We ran SOGGA on the point defect Cd_In in Mg₂Y₃In (space group P-3m1) (doped with 16.7% cadmium) and found that its density of states within about 0.4 eV of the Fermi level is 0.899 states/eV per atom.

We ran SOGGA on a MnP-type PdGe(1 1 0) slab (space group Pnma) (4.5 Å thick) and found that its theoretical band gap is 0.0 eV.